DFT results

- Ca1 Hf4 O12 Sr3 (Pm, no. 6): HSE06 calculated energy gap 5.91 eV